Relaxed structures from a DFT study of these cases:
- trimethylaluminium adsorbed on a full inhibitor layer of butanethiol (bound by BuSH → C4H9S* + ½ H2; 6.1 per nm²) on bare W(110)
- the reaction [C4H9S]* + AlMe3 → Me* + [C4H9S]AlMe2 (AlMe3 = trimethylaluminium) at a full inhibitor layer of butanethiol (bound by BuSH → C4H9S* + ½ H2; 6.1 per nm²) on bare W(110)
- the reaction AlMe3 → C3H8Al* + H* (by C-H scission; AlMe3 = trimethylaluminium) at a full inhibitor layer of butanethiol (bound by BuSH → C4H9S* + ½ H2; 6.1 per nm²) on bare W(110)
- the reaction AlMe3 → AlMe2* + Me* (AlMe3 = trimethylaluminium) at a full inhibitor layer of butanethiol (bound by BuSH → C4H9S* + ½ H2; 6.1 per nm²) on bare W(110)
- trimethylaluminium adsorbed on a full inhibitor layer of butanethiol (bound by BuSH → C4H9S* + ½ H2; 6.1 per nm²), less one molecule per cell, on bare W(110)
- the reaction AlMe3 → C3H8Al* + H* (by C-H scission; AlMe3 = trimethylaluminium) at a full inhibitor layer of butanethiol (bound by BuSH → C4H9S* + ½ H2; 6.1 per nm²), less one molecule per cell, on bare W(110)
- the reaction AlMe3 → AlMe2* + Me* (AlMe3 = trimethylaluminium) at a full inhibitor layer of butanethiol (bound by BuSH → C4H9S* + ½ H2; 6.1 per nm²), less one molecule per cell, on bare W(110)
- the reaction [C4H9S]* + AlMe3 → Me* + [C4H9S]AlMe2* (AlMe3 = trimethylaluminium) at a full inhibitor layer of butanethiol (bound by BuSH → C4H9S* + ½ H2; 6.1 per nm²), less one molecule per cell, on bare W(110)

They can include metastable forms and reference structures, such as a clean host or a free molecule. Learned potentials proposed many of the starting structures, and made any amorphous part.

A slab (C33H75S8W84), relaxed in r2SCAN+rVV10 with the first 42 atoms held:
200
Lattice="12.9382 0 0 -5.9863 11.47 0 0 0 32.5" pbc="T T F"
W 3.862 0.273 6
W 11.586 0.819 6
W 6.373 1.365 6
W 1.159 1.912 6
W 8.883 2.458 6
W 3.669 3.004 6
W -1.545 3.55 6
W 6.179 4.096 6
W 0.965 4.643 6
W 8.69 5.189 6
W 3.476 5.735 6
W -1.738 6.281 6
W 5.986 6.827 6
W 0.772 7.374 6
W 8.497 7.92 6
W 3.283 8.466 6
W -1.931 9.012 6
W 5.793 9.558 6
W 0.579 10.104 6
W -4.635 10.651 6
W 3.09 11.197 6
W 0 0 8.235
W 7.724 0.546 8.235
W 2.51 1.092 8.235
W 10.235 1.639 8.235
W 5.021 2.185 8.235
W -0.193 2.731 8.235
W 7.531 3.277 8.235
W 2.317 3.823 8.235
W 10.042 4.37 8.235
W 4.828 4.916 8.235
W -0.386 5.462 8.235
W 7.338 6.008 8.235
W 2.124 6.554 8.235
W -3.09 7.101 8.235
W 4.635 7.647 8.235
W -0.579 8.193 8.235
W 7.145 8.739 8.235
W 1.931 9.285 8.235
W -3.283 9.832 8.235
W 4.441 10.378 8.235
W -0.772 10.924 8.235
W 5.778 9.569 10.435
W 3.862 0.267 10.467
W 11.584 0.818 10.465
W 6.378 1.357 10.466
W 1.151 1.912 10.462
W 8.872 2.455 10.472
W 3.677 2.989 10.462
W -1.564 3.537 10.492
W 6.168 4.095 10.463
W 0.957 4.629 10.472
W 8.697 5.21 10.493
W 3.472 5.727 10.463
W -1.739 6.287 10.469
W 5.987 6.819 10.466
W 0.779 7.375 10.486
W 8.497 7.923 10.474
W 3.284 8.45 10.46
W -1.936 8.992 10.498
W 0.58 10.09 10.483
W -4.618 10.641 10.46
W 3.087 11.196 10.5
W 7.727 0.535 12.643
W 7.515 3.262 12.639
W 2.285 3.75 12.624
W 10.041 4.386 12.634
W -0.429 5.383 12.632
W 2.111 6.534 12.636
W 4.574 7.597 12.628
W 7.152 8.786 12.585
W 4.447 10.353 12.614
W -0.762 10.93 12.632
W 6.93 11.42 12.615
W 2.524 1.111 12.666
W 5.018 2.211 12.679
W -0.194 2.708 12.651
W 4.836 4.949 12.685
W 7.278 5.972 12.651
W -0.572 8.198 12.685
W -3.271 9.895 12.713
W 10.199 1.609 12.777
W -3.064 7.117 12.825
W 1.942 9.22 12.756
S 1.279 5.061 14.436
S 7.975 7.478 14.408
C 3.877 9.033 14.381
S 12 1.178 14.49
S 9.037 2.989 14.515
S 0.805 10.535 14.498
S 4.578 3.558 14.705
S -1.46 7.17 14.715
H 4.424 8.09 14.689
S -3.62 11.262 14.759
H 2.914 8.939 14.91
H 4.435 9.872 14.86
H 6.671 4.43 15.61
H 8.529 0.355 15.656
H 4.001 1.295 15.661
H -2.207 4.352 15.669
H 0.831 2.138 15.792
H -1.409 11.102 15.771
C 3.716 0.277 15.932
C 9.695 4.089 15.901
H 9.095 5 15.852
H 2.982 5.95 15.869
H -1.147 9.229 15.936
C -0.222 1.955 16.023
C 5.891 3.777 16.008
C 1.896 5.904 15.987
H 1.482 6.916 15.952
H 6.352 8.114 15.989
C 1.573 11.429 15.969
C 7.441 8.064 16.089
C -1.756 8.347 16.131
H -2.807 8.641 16.121
H 7.83 9.086 16.139
H 6.883 0.793 16.171
H 6.319 2.784 16.167
H -0.726 2.914 16.158
H 2.342 9.646 16.901
H 0.189 0.116 17.033
C -0.41 1.018 17.201
H 10.098 2.404 17.171
C 9.534 3.342 17.211
H 1.86 4.118 17.168
H 0.38 5.064 17.25
C 1.474 5.143 17.225
H 5.08 5.387 17.19
H 7.451 6.213 17.177
C 1.684 10.486 17.153
H 11.483 0.69 17.251
H 8.483 3.055 17.332
C 5.255 4.307 17.283
H 8.946 7.13 17.305
C 7.856 7.225 17.276
C 3.227 0.225 17.365
H 4.261 3.854 17.401
H -0.264 7.453 17.377
C -1.34 7.657 17.417
H 0.701 10.049 17.369
H 2.343 0.862 17.47
H -1.825 6.675 17.483
H -3.08 10.679 17.624
H 4.586 1.721 18.067
H 5.205 0.093 18.204
H 9.188 0.146 18.181
C 4.302 0.7 18.337
H -1.893 4.398 18.327
H 0.99 2.08 18.449
C 9.98 4.154 18.424
H 9.452 5.113 18.433
C 2.217 11.187 18.4
C -0.025 1.675 18.522
C 6.073 4.013 18.537
H 7.037 4.529 18.483
C 1.968 5.811 18.505
H 3.061 5.866 18.481
H 1.613 6.848 18.532
H 7.551 0.563 18.645
H 6.312 2.943 18.56
H 6.264 7.898 18.564
C 7.361 7.867 18.574
H 7.691 8.913 18.593
H -1.169 9.441 18.611
H -0.673 2.538 18.698
C -1.653 8.461 18.674
H -2.73 8.664 18.717
H 2.996 9.412 19.372
C 2.313 10.239 19.588
H -5.399 11.343 19.558
C -0.109 0.705 19.692
H 10.228 2.449 19.747
C 9.725 3.419 19.734
H 11.823 0.284 19.779
C 3.861 0.656 19.793
H 1.883 4.044 19.759
C 5.344 4.395 19.818
H 0.42 5.026 19.804
C 1.512 5.073 19.756
H 5.116 5.464 19.843
C 7.853 7.158 19.829
H 1.335 9.811 19.823
H 8.656 3.234 19.871
H 4.397 3.855 19.895
H 7.51 6.123 19.863
H 8.944 7.144 19.867
C -1.206 7.75 19.945
H 2.996 1.303 19.96
H -1.657 6.756 20.017
H -0.122 7.616 19.956
H -2.412 11.112 20.085
H 4.656 0.986 20.466
H 2.679 10.748 20.482
H 0.133 1.193 20.639
H 10.079 3.992 20.594
H 5.935 4.159 20.706
H 1.867 5.559 20.666
H 7.495 7.656 20.732
H -1.484 8.31 20.841

A molecule (AlC6H15S), relaxed in r2SCAN+rVV10:
23
AlC6H15S
C 0.919 0.023 3.199
C 0.496 0.256 1.755
C 1.419 1.223 1.028
C 1.033 1.488 -0.42
S 1.322 0.04 -1.52
H 1.927 -0.396 3.247
H 0.924 0.958 3.764
H 0.247 -0.67 3.707
H -0.527 0.648 1.726
H 0.482 -0.698 1.218
H 1.417 2.184 1.556
H 2.448 0.85 1.065
H 1.639 2.293 -0.836
H -0.013 1.792 -0.489
Al -0.673 -0.746 -1.924
C -0.753 -2.367 -2.997
H -1.515 -2.292 -3.777
H -1.027 -3.229 -2.381
H 0.198 -2.603 -3.478
C -2.246 0.17 -1.223
H -3.167 -0.252 -1.631
H -2.307 0.089 -0.134
H -2.244 1.238 -1.454

A slab (AlC35H81S8W84), relaxed in r2SCAN+rVV10 with the first 42 atoms held:
209
Lattice="12.9382 0 0 -5.9863 11.47 0 0 0 30" pbc="T T F"
W 3.862 0.273 6
W 11.586 0.819 6
W 6.373 1.365 6
W 1.159 1.912 6
W 8.883 2.458 6
W 3.669 3.004 6
W -1.545 3.55 6
W 6.179 4.096 6
W 0.965 4.643 6
W 8.69 5.189 6
W 3.476 5.735 6
W -1.738 6.281 6
W 5.986 6.827 6
W 0.772 7.374 6
W 8.497 7.92 6
W 3.283 8.466 6
W -1.931 9.012 6
W 5.793 9.558 6
W 0.579 10.104 6
W -4.635 10.651 6
W 3.09 11.197 6
W 0 0 8.235
W 7.724 0.546 8.235
W 2.51 1.092 8.235
W 10.235 1.639 8.235
W 5.021 2.185 8.235
W -0.193 2.731 8.235
W 7.531 3.277 8.235
W 2.317 3.823 8.235
W 10.042 4.37 8.235
W 4.828 4.916 8.235
W -0.386 5.462 8.235
W 7.338 6.008 8.235
W 2.124 6.554 8.235
W -3.09 7.101 8.235
W 4.635 7.647 8.235
W -0.579 8.193 8.235
W 7.145 8.739 8.235
W 1.931 9.285 8.235
W -3.283 9.832 8.235
W 4.441 10.378 8.235
W -0.772 10.924 8.235
W 3.858 0.274 10.455
W 11.584 0.815 10.484
W 6.376 1.357 10.457
W 1.168 1.913 10.489
W 8.882 2.464 10.464
W 3.683 3.003 10.457
W -1.548 3.559 10.489
W 6.171 4.102 10.459
W 0.958 4.629 10.481
W 8.692 5.185 10.455
W 3.465 5.728 10.497
W -1.745 6.293 10.457
W 5.982 6.826 10.466
W 0.771 7.36 10.497
W 8.487 7.919 10.457
W 3.279 8.46 10.456
W -1.922 9.007 10.46
W 5.799 9.567 10.485
W 0.58 10.1 10.466
W -4.629 10.653 10.464
W 3.095 11.206 10.485
W 7.712 0.555 12.615
W 2.516 1.083 12.621
W 5.018 2.171 12.643
W -0.225 2.679 12.609
W 7.514 3.27 12.642
W 10.031 4.37 12.621
W 4.826 4.927 12.647
W 7.336 5.997 12.649
W 2.164 6.619 12.618
W -3.101 7.091 12.643
W -0.569 8.196 12.647
W 7.159 8.733 12.614
W -3.282 9.813 12.643
W 4.416 10.335 12.623
W -0.782 10.916 12.649
W 4.633 7.626 12.69
W 1.913 9.274 12.69
W 10.208 1.631 12.77
W 2.339 3.804 12.77
W -0.412 5.471 12.769
W 6.957 11.443 12.771
S 0.586 4.013 14.416
S 11.178 0.151 14.505
S 9.055 3.143 14.542
S 4.127 3.459 14.525
S -1.546 6.892 14.523
S 6.383 7.277 14.49
S 0.794 10.668 14.49
S -4.107 11.124 14.543
H 6.613 1.254 15.73
H 8.282 8.116 15.706
H 3.81 0.444 15.759
H 5.88 4.539 15.788
H 8.861 5.218 15.76
H -1.405 8.943 15.79
H 4.599 8.996 15.762
H 3.12 9.887 15.785
H 8.22 0.534 15.936
C 7.214 8.141 15.941
H 6.885 9.182 15.926
C 7.148 0.325 15.952
C 2.741 0.483 15.99
H 2.429 1.53 15.989
C 9.385 4.286 15.993
C 4.815 4.4 15.998
H 10.459 4.489 15.999
H 4.325 5.377 15.984
C -1.034 7.935 15.998
H 0.059 7.956 15.99
C 0.638 4.1 16.264
C 4.065 9.768 16.324
C 4.845 11.06 16.269
H 1.699 4.136 16.521
H 0.181 5.059 16.519
H 0.379 1.99 16.581
H -1.114 2.895 16.574
H 10.302 0.43 16.73
H 5.832 10.981 16.735
C -0.073 2.931 16.914
H 3.545 7.211 17.096
H 5.071 2.66 17.227
H 7.823 3.482 17.224
H 7.27 6.42 17.218
H -2.702 7.322 17.199
C 6.871 7.441 17.239
H 2.04 8.097 17.211
H -3.252 10.2 17.226
H -0.372 11 17.221
C 0.715 11.14 17.242
C 4.565 3.632 17.28
C 8.909 3.63 17.274
H 5.784 7.336 17.325
C -1.608 7.353 17.274
H 1.145 10.135 17.309
C -3.61 11.237 17.275
H 9.344 2.624 17.351
H 3.496 3.406 17.374
H -1.288 6.31 17.385
H -4.703 11.17 17.356
C 3.011 7.956 17.692
C 3.791 9.265 17.737
H 4.736 9.122 18.272
H 3.235 10.017 18.309
H 4.015 0.554 18.431
H 6.645 1.462 18.441
C -0.022 3.028 18.437
H 6.09 4.616 18.439
H 8.875 5.444 18.434
H 8.492 8.271 18.392
H -1.524 9.174 18.417
H 7.023 9.212 18.449
C 2.928 0.457 18.518
C 7.1 0.466 18.482
H 8.183 0.634 18.467
C 5.021 4.392 18.522
C 9.276 4.428 18.521
C -1.198 8.134 18.519
C 7.402 8.183 18.463
H 2.542 1.481 18.555
H 10.364 4.543 18.561
H 4.515 5.364 18.553
H -0.102 8.171 18.574
H 2.845 7.538 18.687
H -0.281 0.91 18.819
H 11.152 1.826 18.812
H 1.022 3.072 18.766
H -0.47 3.975 18.757
C -0.734 1.862 19.109
H 1.041 6.173 19.621
H 5.257 2.661 19.814
C 4.743 3.626 19.809
H 7.692 3.683 19.807
C 8.78 3.78 19.807
H 7.413 6.495 19.833
H -2.856 7.487 19.763
C -1.764 7.53 19.798
C 7.012 7.511 19.772
H -3.017 10.182 19.813
H 1.199 10.248 19.83
H -0.358 11.078 19.834
C -3.416 11.199 19.808
C 0.723 11.232 19.775
H 9.197 2.776 19.926
H 3.674 3.427 19.921
H -1.401 6.509 19.945
H 5.924 7.436 19.861
H -4.5 11.124 19.929
H -0.694 1.936 20.197
H 2.532 5.571 20.316
C 1.56 6.004 20.571
H 7.379 8.069 20.636
H 3.92 8.621 20.551
H 2.968 0.248 20.683
H 7.018 0.33 20.656
H 5.073 4.185 20.687
H 9.064 4.365 20.685
H -1.484 8.113 20.678
H 0.982 5.244 21.106
C 3.347 8.761 21.469
Al 1.728 7.67 21.588
H 3.135 9.829 21.57
H 4.019 8.505 22.298
H -0.094 9.202 22.533
C 0.34 8.243 22.838
H -0.483 7.533 22.95
H 0.767 8.415 23.832

A slab (AlC35H81S8W84), relaxed in r2SCAN+rVV10 with the first 42 atoms held:
209
Lattice="12.9382 0 0 -5.9863 11.47 0 0 0 30" pbc="T T F"
W 3.862 0.273 6
W 11.586 0.819 6
W 6.373 1.365 6
W 1.159 1.912 6
W 8.883 2.458 6
W 3.669 3.004 6
W -1.545 3.55 6
W 6.179 4.096 6
W 0.965 4.643 6
W 8.69 5.189 6
W 3.476 5.735 6
W -1.738 6.281 6
W 5.986 6.827 6
W 0.772 7.374 6
W 8.497 7.92 6
W 3.283 8.466 6
W -1.931 9.012 6
W 5.793 9.558 6
W 0.579 10.104 6
W -4.635 10.651 6
W 3.09 11.197 6
W 0 0 8.235
W 7.724 0.546 8.235
W 2.51 1.092 8.235
W 10.235 1.639 8.235
W 5.021 2.185 8.235
W -0.193 2.731 8.235
W 7.531 3.277 8.235
W 2.317 3.823 8.235
W 10.042 4.37 8.235
W 4.828 4.916 8.235
W -0.386 5.462 8.235
W 7.338 6.008 8.235
W 2.124 6.554 8.235
W -3.09 7.101 8.235
W 4.635 7.647 8.235
W -0.579 8.193 8.235
W 7.145 8.739 8.235
W 1.931 9.285 8.235
W -3.283 9.832 8.235
W 4.441 10.378 8.235
W -0.772 10.924 8.235
W 3.859 0.275 10.456
W 11.583 0.814 10.484
W 6.376 1.357 10.46
W 1.168 1.913 10.487
W 8.882 2.466 10.463
W 3.682 3.004 10.461
W -1.548 3.56 10.486
W 6.171 4.102 10.461
W 0.957 4.629 10.481
W 8.693 5.186 10.456
W 3.465 5.727 10.497
W -1.744 6.292 10.46
W 5.983 6.825 10.466
W 0.77 7.361 10.497
W 8.488 7.919 10.46
W 3.278 8.458 10.452
W -1.922 9.007 10.461
W 5.8 9.565 10.484
W 0.579 10.101 10.465
W -4.627 10.653 10.463
W 3.092 11.206 10.483
W 7.714 0.556 12.615
W 2.515 1.083 12.622
W 5.017 2.172 12.648
W -0.225 2.678 12.601
W 7.515 3.27 12.646
W 10.033 4.369 12.622
W 4.825 4.929 12.648
W 2.163 6.618 12.614
W -3.1 7.092 12.647
W -0.566 8.197 12.646
W 7.159 8.733 12.615
W -3.282 9.814 12.645
W 4.408 10.324 12.615
W 7.336 5.996 12.65
W 4.633 7.625 12.69
W 1.912 9.275 12.69
W -0.782 10.917 12.651
W 10.21 1.629 12.765
W 2.333 3.805 12.777
W -0.409 5.466 12.776
W 6.956 11.442 12.766
S 0.563 3.979 14.425
S 11.173 0.129 14.482
S 4.118 3.47 14.529
S -1.536 6.893 14.526
S 6.382 7.277 14.492
S 0.797 10.671 14.494
S 9.058 3.15 14.551
S -4.106 11.124 14.551
H 3.825 0.441 15.746
H 6.631 1.278 15.699
H 8.862 5.248 15.731
H 8.29 8.086 15.71
H 5.851 4.578 15.793
H -1.36 8.963 15.768
C 7.17 0.354 15.93
H 8.241 0.564 15.896
C 7.221 8.143 15.937
H 4.607 8.976 15.889
H 6.919 9.192 15.904
H 3.135 9.887 15.875
C 2.758 0.49 15.986
H 2.453 1.539 15.982
C 9.391 4.322 15.98
C 4.787 4.429 16
H 10.464 4.53 15.979
H 4.285 5.4 15.978
C -0.991 7.955 15.979
H 0.102 7.966 15.954
C 4.882 11.075 16.248
C 0.539 3.931 16.275
H 0.243 1.808 16.438
C 4.092 9.796 16.398
H -1.239 2.734 16.459
H 1.589 3.94 16.577
H 0.08 4.875 16.58
H 10.362 0.46 16.705
H 5.881 11 16.688
C -0.206 2.729 16.826
H 5.017 2.678 17.217
H 7.84 3.532 17.235
H 7.195 6.43 17.226
H -2.644 7.344 17.199
C 6.852 7.471 17.243
H -3.26 10.21 17.228
H -0.327 11.025 17.223
C 0.757 11.194 17.239
C 4.545 3.666 17.286
C 8.925 3.691 17.276
C -1.55 7.384 17.264
H 5.762 7.426 17.339
H 1.213 10.203 17.334
C -3.586 11.257 17.28
H 9.369 2.693 17.375
H 3.471 3.479 17.411
H -1.221 6.343 17.379
H -4.679 11.224 17.384
H 2.096 8.238 17.488
H 3.577 7.309 17.605
C 3.856 9.448 17.864
C 3.047 8.169 18.024
H 4.089 0.498 18.414
H 8.195 0.784 18.417
H 6.623 1.541 18.391
C -0.177 2.738 18.354
H 6.136 4.594 18.401
H 8.855 5.525 18.404
H 8.528 8.204 18.379
H -1.468 9.21 18.412
H 7.126 9.241 18.433
H 4.818 9.346 18.381
H 3.34 10.279 18.359
C 2.998 0.463 18.51
C 7.121 0.568 18.452
H 2.673 1.508 18.536
C 5.063 4.406 18.516
C 9.286 4.522 18.504
H 10.372 4.668 18.524
C -1.133 8.171 18.502
C 7.435 8.189 18.456
H 4.589 5.393 18.567
H -0.04 8.212 18.559
H 12.448 0.617 18.696
H 10.965 1.568 18.7
H 0.867 2.733 18.687
H -0.595 3.685 18.716
C 12.018 1.576 18.995
H 1.171 5.906 19.05
H 2.83 7.953 19.072
H 5.283 2.666 19.802
C 4.8 3.647 19.81
H 7.748 3.731 19.817
C 8.831 3.883 19.809
H 7.321 6.512 19.834
H -2.786 7.553 19.789
C -1.693 7.558 19.778
C 7.008 7.557 19.775
H -3.042 10.203 19.824
H 1.318 10.392 19.845
H -0.275 11.145 19.848
C -3.377 11.244 19.811
C 0.796 11.35 19.768
H 9.299 2.906 19.95
H -1.401 6.5 19.851
H 5.919 7.576 19.878
H -4.462 11.238 19.941
H 3.729 3.486 19.954
H 1.454 4.478 20.03
C 1.477 5.57 20.048
H 12.057 1.633 20.085
H 2.52 5.876 20.167
H 7.071 0.487 20.629
H 7.435 8.084 20.631
H 3.047 0.276 20.677
H 5.173 4.195 20.678
H 9.09 4.501 20.671
H -1.365 8.103 20.668
Al 0.348 6.271 21.492
H -1.341 4.326 21.587
H 1.183 8.714 21.609
C -1.013 5.108 22.28
C 0.829 7.971 22.331
H -1.903 5.653 22.611
H 0.012 8.424 22.898
H 1.653 7.819 23.039
H -0.622 4.593 23.165

A slab (C32H72S8W84), relaxed in r2SCAN+rVV10 with the first 42 atoms held:
196
Lattice="12.9382 0 0 -5.9863 11.47 0 0 0 27.5" pbc="T T F"
W 3.862 0.273 6
W 11.586 0.819 6
W 6.373 1.365 6
W 1.159 1.912 6
W 8.883 2.458 6
W 3.669 3.004 6
W -1.545 3.55 6
W 6.179 4.096 6
W 0.965 4.643 6
W 8.69 5.189 6
W 3.476 5.735 6
W -1.738 6.281 6
W 5.986 6.827 6
W 0.772 7.374 6
W 8.497 7.92 6
W 3.283 8.466 6
W -1.931 9.012 6
W 5.793 9.558 6
W 0.579 10.104 6
W -4.635 10.651 6
W 3.09 11.197 6
W 0 0 8.235
W 7.724 0.546 8.235
W 2.51 1.092 8.235
W 10.235 1.639 8.235
W 5.021 2.185 8.235
W -0.193 2.731 8.235
W 7.531 3.277 8.235
W 2.317 3.823 8.235
W 10.042 4.37 8.235
W 4.828 4.916 8.235
W -0.386 5.462 8.235
W 7.338 6.008 8.235
W 2.124 6.554 8.235
W -3.09 7.101 8.235
W 4.635 7.647 8.235
W -0.579 8.193 8.235
W 7.145 8.739 8.235
W 1.931 9.285 8.235
W -3.283 9.832 8.235
W 4.441 10.378 8.235
W -0.772 10.924 8.235
W 3.858 0.274 10.455
W 11.583 0.814 10.486
W 6.376 1.357 10.458
W 1.168 1.913 10.488
W 8.883 2.465 10.465
W 3.683 3.002 10.457
W -1.548 3.559 10.488
W 6.171 4.101 10.461
W 0.958 4.629 10.48
W 8.693 5.186 10.455
W 3.466 5.727 10.497
W -1.745 6.293 10.457
W 5.982 6.826 10.466
W 0.77 7.361 10.497
W 8.487 7.919 10.458
W 3.278 8.458 10.454
W -1.923 9.007 10.461
W 5.799 9.566 10.485
W 0.58 10.1 10.466
W -4.628 10.654 10.465
W 3.094 11.206 10.485
W 7.712 0.556 12.616
W 2.515 1.084 12.622
W 5.018 2.17 12.644
W -0.227 2.675 12.602
W 7.514 3.269 12.645
W 10.033 4.37 12.622
W 4.826 4.927 12.648
W 7.335 5.995 12.649
W 2.164 6.619 12.615
W -3.102 7.092 12.643
W -0.568 8.196 12.648
W 7.159 8.733 12.616
W -3.282 9.812 12.645
W 4.411 10.327 12.621
W -0.783 10.915 12.65
W 4.633 7.625 12.69
W 1.913 9.274 12.69
W 10.209 1.627 12.77
W 2.337 3.803 12.769
W -0.413 5.471 12.769
W 6.953 11.442 12.771
S 0.577 4.002 14.408
S 11.169 0.129 14.505
S 9.059 3.149 14.547
S 4.117 3.454 14.526
S -1.549 6.885 14.526
S 6.388 7.281 14.492
S 0.799 10.671 14.492
S -4.106 11.124 14.547
H 6.632 1.269 15.711
H 8.296 8.092 15.709
H 3.82 0.428 15.756
H 5.869 4.552 15.777
H 8.847 5.229 15.755
H -1.394 8.949 15.774
H 4.6 8.962 15.844
H 3.122 9.859 15.843
C 7.166 0.342 15.94
H 8.238 0.549 15.912
C 7.227 8.141 15.94
H 6.919 9.189 15.913
C 2.753 0.48 15.99
H 2.451 1.53 15.988
C 9.383 4.305 15.991
C 4.805 4.413 15.988
H 10.455 4.521 15.993
H 4.311 5.388 15.967
C -1.019 7.943 15.985
H 0.074 7.963 15.962
C 0.607 4.043 16.254
C 4.854 11.048 16.271
C 4.072 9.759 16.376
H 0.33 1.927 16.513
H -1.156 2.844 16.525
H 1.666 4.067 16.523
H 0.151 4.998 16.528
H 10.32 0.424 16.73
H 5.848 10.975 16.724
C -0.117 2.862 16.87
H 5.037 2.667 17.215
H 7.838 3.48 17.229
H 7.221 6.424 17.223
H -2.667 7.33 17.215
C 6.865 7.461 17.243
H -3.271 10.197 17.226
H -0.341 11.014 17.222
C 0.743 11.176 17.243
C 4.558 3.653 17.276
C 8.921 3.651 17.277
C -1.573 7.371 17.275
H 5.775 7.401 17.335
H 1.193 10.182 17.334
C -3.603 11.242 17.278
H 9.376 2.656 17.363
H 3.485 3.455 17.39
H -1.242 6.332 17.392
H 3.568 7.229 17.382
H 2.069 8.135 17.363
H -4.696 11.202 17.37
C 3.814 9.338 17.821
C 3.026 8.035 17.883
H 3.27 10.131 18.346
H 4.056 0.5 18.421
H 8.187 0.74 18.438
H 6.629 1.527 18.391
C -0.065 2.925 18.395
H 6.138 4.566 18.416
H 8.838 5.473 18.424
H 8.527 8.211 18.39
H -1.51 9.198 18.41
H 4.766 9.225 18.351
H 7.111 9.231 18.439
C 2.966 0.447 18.515
C 7.108 0.544 18.46
H 2.623 1.486 18.548
C 5.059 4.4 18.508
C 9.27 4.47 18.516
H 10.354 4.619 18.549
H 4.606 5.397 18.535
C -1.148 8.169 18.504
H -0.055 8.238 18.529
C 7.434 8.183 18.46
H 0.981 2.945 18.721
H -0.501 3.873 18.732
H -0.353 0.807 18.752
H 11.094 1.744 18.765
H 2.825 7.724 18.911
C -0.791 1.761 19.055
H 5.195 2.663 19.807
C 4.751 3.662 19.804
H 7.717 3.676 19.812
C 8.801 3.818 19.81
H 7.335 6.501 19.833
H -2.742 7.476 19.81
C 7.009 7.543 19.776
C -1.651 7.552 19.803
H -3.052 10.174 19.811
H -0.323 11.149 19.834
C -3.398 11.211 19.81
C 0.751 11.34 19.775
H 9.259 2.834 19.941
H 3.673 3.541 19.935
H -1.253 6.542 19.934
H 5.92 7.549 19.876
H 1.259 10.377 19.874
H -4.483 11.193 19.944
H -0.744 1.822 20.144
H 7.015 0.486 20.634
H 7.428 8.073 20.634
H 3.023 0.239 20.679
H 5.135 4.201 20.673
H 9.06 4.425 20.681
H -1.351 8.144 20.67
